First-principles data

N12 predicts that a Pb dopant on a Sb site in Sc6SbS4 (P21/m, monoclinic) (1 in 4) (remark: doubtful: it includes the strain energy of another functional's geometry) has an energy of substitution of 1.27 eV.

r2SCAN gives a (11-20)-oriented surface of TiVC2 (P63/mmc, hexagonal) (4.5 Å film) an avg. NN distance r_NN of 1.858 angstrom, an extent of the slab's atomic coordinates along the surface normal of 3.292 angstrom and a minimum interatomic distance of 1.563 angstrom.

PBEsol predicts that Ni substituting for Rh in RhPt2Zn (Cmmm) (1 in 8) has an average DOS within approximately ±0.4 eV of the Fermi level of 0.754 states/eV per atom.

r²SCAN+SOC predicts that an Al dopant on a Zn site (next to 12 Ni, 1 Zn and 3 Zr) in ZrNi8Zn3 (P3m1, trigonal) (1 in 9) (remark: doubtful: it includes the strain energy of another functional's geometry) has an energy of substitution of -0.76 eV.